First-principles data

Task: estimate the MACE-MPA-0 (machine-learned potential) result for the hafnium selenide HfSe (P6$_{3}$/mmc).
Answer: formation energy -1.07 eV atom⁻¹

Task: estimate the PBEsol result for Cs3 Cu1 P1 Rb2 Sb1 (R3m).
Answer: m$_{h}$* (harmonic average over directions) 0.991 m_0

Q: What does PBEsol give for SrCd2F6 (C2/m)?
A: The volume is 17.1 Å³/atom.

Q: What does PBEsol give for intermetallic Ti$_{5}$Mg$_{4}$ (I4/mmm)?
A: The DOS within ~0.2 eV of E$_{F}$ is 0.975 states/eV per atom, the spin polarisation near the Fermi level is -6.84 % and the largest single-site spin moment (m$_{max}$) is 0.411 μB.

Task: estimate the r2SCAN result for Ge4 Se5 Sn1 (Immm) (uniaxial [001] strain of -1%).
Answer: a-axis length 4.040 Å, unit-cell parameter b 5.712 Å, lattice constant c 20.02 Å, density 5.781 g/cc, mean nearest-neighbor separation 2.789 Å and min. Se–1NN distance 2.764 Å

Q: What does PET-OMat-S (machine-learned potential) give for Ti3Mg5 (Pmmm)?
A: The formation energy is 0.17 eV atom⁻¹.

Q: What does PBEsol give for O7 Si2 Ti2 (C2/m) (lattice parameters set to Sc$_{2}$Si$_{2}$O$_{7}$ values)?
A: The mean nearest-neighbor separation is 1.722 Å and the avg. NN distance at the Ti site (6 neighbors) is 2.097 Å.

Task: estimate the r2SCAN result for InSe2 (P-3m1).
Answer: DOS within ~0.2 eV of E$_{F}$ 0.655 states/eV per atom and ⟨v$_{F}$⟩ 5.599 10⁵ m/s

Q: What does r2SCAN+D3(BJ) give for Se1 Sn2 Ta1 Te7 V1 (Pm)?
A: The volume is 29.1 Å³/atom.

Task: estimate the SevenNet-0 (machine-learned potential) result for Ge1 Pb1 Sn2 (I$\bar{4}$2d).
Answer: bulk modulus B 33 GPa

Q: What does HSE06 give for AlMo (C2/m)?
A: The DOS within ~0.2 eV of E$_{F}$ is 0.434 states/eV per atom, the isotropic shear modulus μ (Hill approximation) is 86.38 GPa, the Hill-averaged Young's modulus is 224.3 GPa, the Poisson's ratio (Hill) is 0.298, the polycrystalline longitudinal sound velocity is 6.663 km/s and the polycrystalline transverse sound velocity is 3.573 km/s.

Task: estimate the MACE-MPA-0 (machine-learned potential) result for intermetallic AgAu$_{2}$CoIn$_{2}$ (P3m1).
Answer: volume 17.9 Å³/atom

Task: estimate the PBEsol result for Au1 K3 O2 Rb2 Te1 (P$\bar{4}$m2).
Answer: volume 30.8 Å³/atom

Q: What does PBEsol give for the cadmium hafnium tin oxide Cd$_{4}$Hf$_{3}$SnO$_{12}$ (P$\bar{1}$) (uniaxial [001] strain of -1.5%)?
A: The computed lowest direct bandgap is 2.164 eV.

Q: What does EAM (force field) give for Co2Pt2Fe (Imm2)?
A: The isotropic shear modulus μ (Hill approximation) is 50.31 GPa, the Hill-averaged Young's modulus is 139.2 GPa, the Poisson's ratio (Hill) is 0.383, the polycrystalline longitudinal sound velocity is 4.220 km/s, the polycrystalline transverse sound velocity is 1.837 km/s and the θ$_{D}$ from the mean sound velocity is 265.7 K.

Q: What does r2SCAN+SOC give for Nb2NiBi (P21/m) (-0.5% biaxial strain in the (010) plane)?
A: The DOS within ~0.2 eV of E$_{F}$ is 0.815 states/eV per atom, the energy difference ΔE with respect to the unstrained lattice is 0.222 meV atom⁻¹ and the direction-averaged in-plane stress σ$_{ip}$ (positive for tension) is -0.520 GPa.

Q: What does mTASK give for rutile-type NiF$_{2}$?
A: The largest single-site spin moment (m$_{max}$) is 1.809 μB.
As measured, it has an ordered moment of 2 μB (rutile, for Ni).

Task: estimate the r2SCAN+rVV10 result for SiSb4Se7 (P-3m1).
Answer: bulk modulus B 38 GPa

Task: estimate the PET-OMat-S (machine-learned potential) result for intermetallic Hf$_{2}$CoIn (P4/mmm).
Answer: bulk modulus B 110 GPa

Task: estimate the HSE06 result for the strontium nickel fluoride SrNiF$_{4}$ (Cmcm) (lattice parameters set to SrHgF$_{4}$ values).
Answer: magnetic moment 0.33 μ_B/atom

Task: estimate the HSE06 result for intermetallic CoRu$_{5}$Sn$_{6}$ (C2/m) (biaxially strained by -1.2% in the (001) plane) (remark: doubtful).
Answer: volume 19.0 Å³/atom

Task: estimate the PET-OMat-S (machine-learned potential) result for intermetallic CrCo$_{8}$ (I4/mmm).
Answer: C$_{44}$ 151.2 GPa, Poisson's ratio (Hill) 0.223, polycrystalline longitudinal sound velocity 5.800 km/s, polycrystalline transverse sound velocity 3.462 km/s and θ$_{D}$ from the mean sound velocity 514.7 K

Task: estimate the r2SCAN result for Mo (biaxially strained by -0.75% in the (111) plane).
Answer: DOS within ~0.2 eV of E$_{F}$ 0.567 states/eV per atom, ⟨v$_{F}$⟩ 8.431 10⁵ m/s, energy difference ΔE with respect to the unstrained lattice 2.635 meV atom⁻¹ and direction-averaged in-plane stress σ$_{ip}$ (positive for tension) -3.357 GPa

Q: What does GW (G₀W₀@r2SCAN) give for Al4 C1 O4 (Cmc2$_{1}$) ([010], [100] shear strain component = +2.25%)?
A: The computed energy band gap is 6.07 eV.

Task: estimate the r2SCAN-L result for YGe2 (P6/mmm).
Answer: volume 21.7 Å³/atom

Task: estimate the PBEsol result for intermetallic MnCrIr$_{2}$ (P2/m).
Answer: formation energy -0.25 eV atom⁻¹

Task: estimate the PBEsol result for the silver molybdenum telluride Ag$_{4}$MoTe$_{4}$ (I$\bar{4}$2m).
Answer: formation energy 0.13 eV atom⁻¹

Q: What does PBEsol give for the copper cobalt iodide Cu$_{2}$CoI$_{4}$ (Fmm2) (biaxially strained by +2.25% in the (001) plane) (remark: doubtful: two programs disagree under PBEsol)?
A: The 50th-percentile optical transition energy is 1.762 eV.

Task: estimate the r2SCAN+rVV10 result for intermetallic Zr$_{2}$VCo$_{2}$Cu (P$\bar{1}$).
Answer: computed energy band gap 0.00 eV

Task: estimate the LAK result for intermetallic Ni$_{8}$AgAu$_{3}$ (P$\bar{6}$m2).
Answer: magnetic moment 0.51 μ_B/atom

Task: estimate the LDA result for intermetallic TaNiAgAl (F$\bar{4}$3m).
Answer: DOS within ~0.2 eV of E$_{F}$ 0.597 states/eV per atom and ⟨v$_{F}$⟩ 3.032 10⁵ m/s

Q: What does r2SCAN-L give for the scandium gold vanadium oxide ScAuV$_{2}$O$_{7}$ (C2) (remark: doubtful)?
A: The m$_{h}$* (harmonic average over directions) is 2.219 m_0.